Crystal & Space group & System & Functional & Result \\
\hline
InGa₃Al₂N₆ (indium gallium aluminum nitride) & Cm, No. 8 & -3% (001) biaxial strain & DFT-LDA & energy relative to the unstrained cell 23.87 meV/atom; mean in-plane stress, positive in tension -11.39 GPa \\
BaCaTi₂O₆ (barium calcium titanium oxide) & Amm2, No. 38 & -1% (001) biaxial strain & PET-MAD-S 1.6 (machine-learned potential) & energy relative to the unstrained cell 2.726 meV/atom; mean in-plane stress, positive in tension -3.637 GPa \\
TiSnS₄ (titanium tin sulfide) & I4̄, No. 82 & ε_[001] = -1.5%, uniaxial & DFT (PBEsol) & energy relative to the unstrained cell 0.361 meV/atom; uniaxial stress, positive in tension -0.259 GPa \\
YAlO₃ (yttrium aluminum oxide) & R3̄c, No. 167 & +2.25% (0001) biaxial strain & DFT (PBEsol) & energy relative to the unstrained cell 14.73 meV/atom; mean in-plane stress, positive in tension 10.44 GPa \\
Ta₃Mo₃N₄ (tantalum molybdenum nitride) & P4mm, No. 99 & shear strain of +2.25% between the [001] and [110] directions & MACE-MPA-0 (machine-learned potential) & energy relative to the unstrained cell 1.141 meV/atom; shear stress 1.383 GPa \\
Ni₂Cu₃ intermetallic & C2/m, No. 12 & +1.5% biaxial (100) strain at constant perpendicular cell length & DFT (PBE) & energy relative to the unstrained cell 6.504 meV/atom; mean in-plane stress, positive in tension 5.452 GPa \\
Ge1 N4 Si2 & Cc, No. 9 & -2.4% strain along [010], no Poisson relaxation & GFN1-xTB (tight binding) & energy relative to the unstrained cell 6.327 meV/atom; uniaxial stress, positive in tension -7.880 GPa \\
Li6 Mo1 O8 Si1 & Pm, No. 6 & +3% biaxial (001) strain at constant perpendicular cell length & PET-OMAD-S (machine-learned potential) & energy relative to the unstrained cell 8.170 meV/atom; mean in-plane stress, positive in tension 3.895 GPa \\
CoNi3 & R-3m & +3% biaxial strain in the (0001) plane & PET-OMat-S (machine-learned potential) & energy relative to the unstrained cell 23.25 meV/atom; mean in-plane stress, positive in tension 10.83 GPa \\
Sr₂HfTiO₆ (strontium hafnium titanium oxide) & I4/m, No. 87 & -1.5% (001) biaxial strain & DFT (PBEsol) & energy relative to the unstrained cell 6.047 meV/atom; mean in-plane stress, positive in tension -4.940 GPa \\
rock-salt NaBr & - & +1.5% (001) biaxial strain & DFT (PBEsol) & energy relative to the unstrained cell 1.751 meV/atom; mean in-plane stress, positive in tension 0.691 GPa \\
ordered CdTe₀.₅Se₀.₅ & P4̄m2, No. 115 & -3% (001) biaxial strain & PBEsol+D3(BJ) & energy relative to the unstrained cell 7.093 meV/atom; mean in-plane stress, positive in tension -1.252 GPa \\